Calculated properties

Crystal; Symmetry; Method; Average volume per atom [Å3/atom]
Fe₃Co₅Si₆; No. 2; r2SCAN meta-GGA; 10.5